When Cu at the Al position (CuAl) in alpha-alumina (#167) (charge 0, spin 1, about C3 symmetry, nucleus: Al with 6 O at 1.86 to 1.97 Å, 2.79 Å from the atom with the most spin, mean of 3 alike) is calculated with PBEsol on HSE06 geometries, the quadrupole coupling eQVzz/h of ²⁷Al is 1.45 MHz and the net spin on the atom (in its Voronoi cell) is -0.002 electrons.

When O on N's site next to a vacancy of Al in wurtzite AlN (P63mc) (charge 0, spin 1, about Cs symmetry, nucleus: Al with 4 N at 1.82 to 1.92 Å, 3.14 Å from the atom with the most spin, mean of 2 alike) is calculated with DD-PBE0 on HSE06 geometries, the quadrupole coupling eQVzz/h of ²⁷Al is -6.60 MHz and the net spin on the atom (in its Voronoi cell) is -0.003 electrons.